First-principles data

According to LAK, HfTi2O in Cmmm has an electronic density of states near the Fermi level (within about 0.2 eV) of 0.470 states/eV per atom and an average Fermi velocity of 3.677 10⁵ m/s.
According to r²SCAN, Ge6S2Te3Se in Cm (remark: doubtful: it relaxed to a cell whose proportions differ from the given one's by over 8%) has a mean atomic volume of 25.4 Å^3/atom.
At the SevenNet-0 (machine-learned potential) level, Hf3ZrN3 in R3m shows a Voigt–Reuss–Hill shear modulus of 57.06 GPa, a modulus of elasticity (Hill average) of 155.5 GPa, a single-crystal elastic constant C11 of 276.0 GPa, a single-crystal elastic constant C12 of 144.7 GPa, a single-crystal elastic constant C13 of 149.2 GPa and a single-crystal elastic constant C33 of 260.1 GPa.
At the MACE-MPA-0 (machine-learned potential) level, Ge5Si2C in Cmm2 (remark: without LO-TO splitting) shows a highest-frequency Γ mode without LO–TO splitting of 469 cm-1.
According to PBEsol, NbZn2Ga in P4/mmm (-1.5% [100] uniaxial strain) has a softest optical mode frequency at q = 0 (negative if unstable) of 148.2 cm-1.
At the PET-OMat-S (machine-learned potential) level, CsRb3Se2 in P-4m2 shows a mean atomic volume of 46.4 Å^3/atom.
According to HSE06, BeCdGe2As4 in I-4 (+1% [001] uniaxial strain) (remark: without LO-TO splitting) has a highest-frequency Γ mode without LO–TO splitting of 480 cm-1.
At the PET-OMat-S (machine-learned potential) level, Pt5AlSi in P4/mmm (remark: without LO-TO splitting) shows a highest-frequency Γ mode without LO–TO splitting of 361 cm-1.
At the r²SCAN level, Al3PAsSb in P3m1 ((11-20) plane strained biaxially by +0.8%) shows a cell parameter a of 4.100 Å, a c-axis lattice parameter of 10.12 Å, a crystallographic density D_x of 3.502 g/cm³, a mean distance to the closest neighbouring atom of 2.463 Å, a minimum first-shell distance around P of 2.382 Å and a maximum first-shell P–neighbour separation r_max of 2.474 Å.
At the r²SCAN level, MgBeCd4Se2Te4 in C2 shows a softest optical mode frequency at q = 0 (negative if unstable) of 35.33 cm-1, an orientationally averaged electronic relative permittivity ε_r,∞ of 6.748 and a polarization-averaged long-wavelength refractive index of 2.598.
At the MACE-MPA-0 (machine-learned potential) level, KHSe in R3m shows a softest optical mode frequency at q = 0 (negative if unstable) of 99.43 cm-1.
According to PET-OMat-S (machine-learned potential), Y2ZnC in P6_3/mmc has a ΔH_f of -0.28 eV per atom.